{"formula": "Zn2In2GaGe", "sg": "P-1", "case": "P-1 order with 33% unlike pairs", "xc": "DFT (LDA)", "DOS near EF (about ±0.4 eV) [states/eV per atom]": 0.357}
{"formula": "Pt8AgAu", "sg": "P2/m", "xc": "DFT-r2SCAN", "formation energy per atom [eV atom⁻¹]": 0.00}